{"formula": "Ca₂RhAgN", "sg": "P4/mmm", "xc": "PBEsol", "bulk elastic modulus [GPa]": 83}
{"formula": "ScRhNi₄", "sg": "F4̄3m", "case": "Pt on the Ni site (Pt_Ni), sublattice concentration 1/16", "xc": "HSE03", "remark": "doubtful: the cells may be in different spin or electronic states, so their differences needn't come from the stated change", "mean density of states in a window of roughly ±0.4 eV centred on EF [states/eV per atom]": 0.463, "spin polarisation of the electronic states near the Fermi level [%]": -47.36, "net spin magnetisation per cell [Bohr magnetons]": 12.57, "maximum site-projected spin moment [Bohr magnetons]": 0.966}